DFT results

With HSE06-D3(BJ)//r²SCAN+rVV10, we obtain for the etch step (*Si)3SiH + OH(g) → (*Si)3Si• + H2O(g) (OH• taking H) on Si(111), with one H on each top Si atom (1.15 nm² cell) (remark: its k-points omit Γ, so the gap may be too wide) a theoretical electronic gap of the starting thin slab model, counting surface states of 1.85 eV, a pre-reaction highest occupied energy level of the slab with respect to vacuum of -5.27 eV, a lowest unoccupied level of the slab relative to the vacuum level before reaction of -3.42 eV, a theoretical thin-slab band gap including surface states after the reaction step and removal of any gaseous product of 1.50 eV, a top of the slab's occupied states relative to vacuum at the end of the step, with any evolved gas removed of -5.30 eV and an E_LUMO of the reacted slab (E_vac = 0, any gas product removed) of -3.80 eV.
Calculations on the reaction Ge-O-H* + Ti(OMe)4 → Ge-O-Ti(OMe)3* + MeOH (next cycle's ligand exchange; following O-H* + GeCl4 → O-GeCl3* + HCl and then O-GeCl3* + H2O → O-GeCl2(OH)* + HCl and then O-GeCl2(OH)* + H2O → O-GeCl(OH)2* + HCl and then O-GeCl(OH)2* + H2O → O-Ge(OH)3* + HCl; the grafted Ge is bonded to one O of the surface) on α-cristobalite SiO2(101) with 4.9 single silanols per nm² (1.63 nm² cell) with HSE06-D3(BJ)//r²SCAN+rVV10 yield a theoretical E_gap (thin slab, incl. surface states, before reaction) of 7.57 eV, a vacuum-aligned highest occupied eigenvalue of the initial slab of -9.00 eV, a slab LUMO energy relative to vacuum before the reaction step of -1.44 eV, a theoretical energy gap of the thin slab including surface states at the reaction's saddle point of 5.72 eV, a theoretical thin-slab band gap including surface states after the reaction and removal of any gaseous product of 6.01 eV and a top of the slab's occupied states referenced to vacuum after the step once any gaseous product has left of -7.78 eV.
Calculations on the reaction N-H* + SiH3(NiPr2) → N-SiH3* + HNiPr2 (first ligand exchange) on amorphous Si3N4 with 4.3 NH2 and 4.3 NH per nm² (periodic cell with a 1.16 nm² cross section) with HSE06-D3(BJ)//r²SCAN+rVV10 (remark: one patch of a glass that a learned potential made) yield a theoretical E_gap (thin slab, incl. surface states, before reaction) of 4.34 eV, a vacuum-aligned highest occupied eigenvalue of the initial slab of -5.18 eV and a slab LUMO energy relative to vacuum before the reaction step of -0.83 eV.
With HSE06-D3(BJ)//r²SCAN+rVV10, we obtain for the etch step (*Ge)2(*GeH)Ge• + CCl4(g) → (*Ge)2(*GeH)GeCl + CCl3(g) (the dangling bond taking Cl from CCl4) on dimerized Ge(100)-(2×1) with one terminal Ge-H bond per dimer atom (periodic slab with a lateral area of 1.28 nm²) (remark: its k-points omit Γ, so the gap may be too wide) a theoretical electronic gap of the starting thin slab model, counting surface states of 1.09 eV, a pre-reaction highest occupied energy level of the slab with respect to vacuum of -5.11 eV, a lowest unoccupied level of the slab relative to the vacuum level before reaction of -4.02 eV, a theoretical E_gap (thin slab, incl. surface states, TS) of 0.98 eV, a theoretical thin-slab band gap including surface states after the reaction step and removal of any gaseous product of 1.75 eV and a top of the slab's occupied states relative to vacuum at the end of the step, with any evolved gas removed of -5.42 eV.
With HSE06-D3(BJ)//r²SCAN+rVV10, we obtain for the reaction Ta(NMe2)5 → Ta(NMe2)4* + NMe2* (dissociative adsorption) on bare α-Al2O3(0001) (periodic cell with a 1.37 nm² cross section) a theoretical E_gap (thin slab, incl. surface states, before reaction) of 6.16 eV, a vacuum-aligned highest occupied eigenvalue of the initial slab of -7.43 eV, a slab LUMO energy relative to vacuum before the reaction step of -1.27 eV and a theoretical band gap of the thin slab with adsorbed products (surface states included) of 1.75 eV.